First-principles data

[HSE06] tetragonal Pt2Ag3 (P4_2/m, tetragonal), (001) face, 8.0 Å thick layer: work function = 4.9 eV
[HSE06] Zr2WGe2 (P4/mbm), (100) surface, 13.6 Å film: work function = 4.0 eV